HSE06 predicts that Sr8Cu7Pd (P-6m2) (far pair) (remark: doubtful: it includes the strain energy of another functional's geometry) has a pair binding energy (negative = bound) of 0.086 eV.
PBEsol predicts that the (001) surface of SrSeO4 (P21/c) (6.9 Å film) has an E_surf of 0.34 J m⁻².
HSE06 gives Li substituting for Al in purple plague (AuAl2) (Fm-3m) (1 in 32) (remark: doubtful) a substitution energy E_sub of 0.30 eV.
BEEF-vdW predicts that the (100) surface of Rb2PdH4 (P42/mnm) (5.8 Å film) (remark: doubtful: it includes the strain energy of another functional's geometry) has an E_surf of 0.23 J m⁻².
PBEsol predicts that MgCu2SiS4 (I-42m) has a ΔE_f of -0.75 eV per atom.
LDA predicts that the (010) face of Mg2CdSe3 (#9) (film 12.7 angstroms in thickness) has an ionisation energy of 6.35 eV.
HSE03 gives the (100) surface of YNiGe2 (Cmcm) (6.1 Å film) an E_vac − E_F of 4.27 eV.
r2SCAN predicts that antimony on the titanium site in Ba2ZrTiO6 (#225) (1 of 4 replaced) has a substitution energy E_sub of 6.45 eV.
r2SCAN+rVV10 gives Mg4IrPtSn2 (#187) a D(E) averaged from about 0.4 eV below to about 0.4 eV above E_F of 0.192 states/eV per atom.
r2SCAN+rVV10 gives a neutral sulfur vacancy in W2SSeTe2 (#156) (24-site supercell) an average displacement of first-nearest-neighbor atoms away from the defect site of -0.019 angstrom and a largest host-atom relaxation distance of 0.058 angstrom.
r2SCAN+rVV10 gives a neutral chlorine vacancy (site 2 of 2) in K2TlCl3 (#71) (30-site supercell) a net spin magnetic moment per cell of 1 Bohr magnetons and a highest spin moment of any atom of 0.139 Bohr magnetons.
WC predicts that antimony on the selenium site in B4 magnesium selenide (1 of 24 replaced) has a net spin magnetic moment per cell of 1 Bohr magnetons and a highest spin moment of any atom of 0.563 Bohr magnetons.
PBEsol predicts that Mg2Pd10Al3Ga (Amm2) has a ΔE_f of -0.75 eV per atom.
HSE06 predicts that a neutral tellurium vacancy (3-fold site) in Ag2Te2Se (#2) (30-atom supercell, elemental reference states) (remark: doubtful: it includes the strain energy of another functional's geometry) has a formation energy of 0.55 eV.
HSE06 gives the (110) surface of SnGe3 (Pmm2) (7.1 Å film, hydrogen-capped) an ionisation energy of 5.30 eV.
rVV10 gives ordered K0.8Na0.2At (#166) a computed maximum gap around the Fermi energy of 2.507 eV and a computed E_LUMO − E_HOMO of 2.507 eV.
PBEsol gives a neutral tantalum vacancy (next to 8 Ta) in Ta7Mo (#229) (32-site supercell) a D(E) averaged from about 0.4 eV below to about 0.4 eV above E_F of 1.132 states/eV per atom.
r2SCAN-L predicts that Ni substituting for Si in Hf5Si3 (P63/mcm) (1 in 12) (remark: doubtful: it includes the strain energy of another functional's geometry) has a substitution energy E_sub of 1.29 eV.
r2SCAN+rVV10 predicts that LuSeO3F (#11) has a volume of 15.7 Å^3/atom.
r2SCAN gives a neutral oxygen vacancy (site 3 of 3) in K2BaCuN6O12 (#69) (44-atom supercell, elemental reference states) a formation energy of 2.01 eV.
SOGGA gives the (001) surface of Au8ZnAl2 (P-1) (13.2 Å film) (remark: doubtful: it includes the strain energy of another functional's geometry) an E_surf of 1.22 J m⁻².
SevenNet-0 (machine-learned potential) predicts that hydrogen on the oxygen site in rhombohedral lanthanum gallium oxide (1 of 18 replaced) has a substitution energy E_sub of 4.37 eV.
HSE06 predicts that scandium on the bismuth site in Bi2Ge3O9 (#176) (1 of 4 replaced) has a length of lattice vector a of 6.927 angstrom, a lattice constant c of 10.11 angstrom, an average distance from the dopant site to its 3 nearest neighbors of 1.962 angstrom and a change in cell volume per atom of -2.522 %.
r2SCAN predicts that Ga substituting for Zn (site 1 of 3) in Hg2Zn3Se5 (Cm) (1 in 9) has a length of lattice vector a of 7.183 angstrom, a lattice constant b of 4.147 angstrom, a lattice constant c of 17.36 angstrom and a change in cell volume per atom of 1.202 %.